{"formula": "InGaZnO4 quenched into the amorphous state at 3 K ps⁻¹", "case": "Ga atom (with a share of the trapped electrons; neighbours O at 1.89, 1.91 and 1.95 Å; nearest metal Ga at 2.57 Å; 1.49 Å from the defect) at an O vacancy (charge 0; the missing O was bonded to 1 In and 2 Ga; nearest metals Ga at 1.5 Å, Ga at 1.7 Å, In at 2.4 Å, In at 3.2 Å and Ga at 3.6 Å)", "xc": "HSE06 on r2SCAN geometries", "remark": "such values missed their lab check; a learned potential made the glass; the sign means little, as η is near 1", "C_Q (e²qQ/h) of ⁷¹Ga [MHz]": -17.4, "electric field gradient asymmetry parameter": 0.93}